Calculated properties

HSE06 on r²SCAN geometries predicts that an O atom (bonded to 3 In; 3.70 Å from the defect) at an O vacancy holding two H (charge +2; as one H on metal and a hydroxyl; the missing O was bonded to 4 In; nearest metals In at 2.1 Å, In at 2.3 Å, In at 2.3 Å, In at 2.7 Å and Zn at 3.7 Å) in a-In-Zn-O (cation ratio In:Zn = 2:1) (remark: such values missed their lab check; a learned potential made the glass) has an electric quadrupole coupling constant C_Q of the O-17 nucleus of 5.91 MHz.
LAK on r²SCAN geometries predicts that an O atom (bonded to 1 In and 2 Ga; 3.84 Å from the defect) (the lower in coupling of 2 such) at an O vacancy with one H 2.4 Å away (charge -1; as H on metal; the missing O was bonded to 1 In and 2 Ga; the metals nearest to the vacant site are Ga at 1.3 Å, In at 1.9 Å, Ga at 2.2 Å, Ga at 3.6 Å and In at 3.6 Å) in a-In-Ga-O (cation ratio In:Ga = 1:1) (remark: such values missed their lab check; a learned potential made the glass; metals trap two of the electrons, and in HSE06 such forms are almost never as stable as charge +1) has an electric quadrupole coupling constant C_Q of the O-17 nucleus of 4.50 MHz.
r²SCAN gives an O atom (bonded to 3 Ga; 3.99 Å from the defect) at an O vacancy holding two H (charge +2; as one H on metal and a hydroxyl; the missing O was bonded to 3 Ga; nearest metals Ga at 1.8 Å, Ga at 1.9 Å, Ga at 2.3 Å, Ga at 3.0 Å and Ga at 3.7 Å) in Ga2O3 in the amorphous phase (remark: such values missed their lab check; a learned potential made the glass) an electric quadrupole coupling constant C_Q of the O-17 nucleus of 4.22 MHz and a η (EFG) of 0.44.
HSE06 on r²SCAN geometries predicts that an O atom (neighbours Ga at 1.90 Å (which has 4 O), Zn at 1.99 Å (5 O), Ga at 2.00 Å (3 O); 2.53 Å from the defect) at an O vacancy (charge 0; the missing O was bonded to 3 Ga; nearest metals Ga at 2.2 Å, Ga at 2.3 Å, Ga at 2.3 Å, Zn at 2.8 Å and Ga at 3.1 Å) in amorphous In-Ga-Zn-O (In:Ga:Zn = 1:4:1) (remark: such values missed their lab check; a learned potential made the glass; includes a lasting rearrangement of the glass) has an electric quadrupole coupling constant C_Q of the O-17 nucleus of -6.12 MHz and a η (EFG) of 0.65.
r²SCAN predicts that an O atom (bonded to 1 Ga and 3 Zn; 2.86 Å from the defect) at an O vacancy holding one H (charge +1; as H on metal; the missing O was bonded to 2 Ga and 1 Zn; nearest metals Ga at 1.8 Å, Ga at 1.8 Å, Zn at 2.6 Å, Zn at 3.2 Å and Ga at 3.4 Å) in amorphous In-Ga-Zn-O (In:Ga:Zn = 1:3:6) (remark: such values missed their lab check; a learned potential made the glass; the sign means little, as η is near 1) has an electric quadrupole coupling constant C_Q of the O-17 nucleus of -3.59 MHz and a η (EFG) of 0.96.
r²SCAN predicts that an O atom (bonded to 4 Zn; 3.51 Å from the defect) at interstitial H (charge -1; as a hydroxyl; nearest metals Zn at 2.4 Å, Ga at 2.4 Å, Zn at 2.5 Å, Zn at 2.7 Å and Zn at 2.7 Å) in a-Ga-Zn-O (cation ratio Ga:Zn = 1:5) (remark: such values missed their lab check; a learned potential made the glass; metals trap two of the electrons, and in HSE06 such forms are almost never as stable as charge +1; includes a lasting rearrangement of the glass) has an electric quadrupole coupling constant C_Q of the O-17 nucleus of -1.91 MHz and a η (EFG) of 0.55.
HSE06 on r²SCAN geometries gives an O atom (bonded to 1 In, 1 Ga and 1 Zn; 2.56 Å from the defect) at interstitial H (charge +1; as a hydroxyl; nearest metals Zn at 2.5 Å, Ga at 2.6 Å, In at 2.6 Å, In at 2.7 Å and In at 2.7 Å) in amorphous In-Ga-Zn-O (In:Ga:Zn = 2:3:1) (remark: such values missed their lab check; a learned potential made the glass) an electric quadrupole coupling constant C_Q of the O-17 nucleus of 5.45 MHz.
LAK on r²SCAN geometries predicts that an O atom (bonded to 3 Ga; 3.63 Å from the defect) at an O vacancy holding two H (charge +2; as one H on metal and a hydroxyl; the missing O was bonded to 4 Zn; nearest metals Zn at 1.8 Å, Zn at 1.9 Å, Zn at 2.1 Å, Zn at 2.4 Å and Zn at 3.4 Å) in amorphous Ga-Zn oxide (Ga:Zn = 1:2) (remark: such values missed their lab check; a learned potential made the glass) has an electric quadrupole coupling constant C_Q of the O-17 nucleus of 5.44 MHz.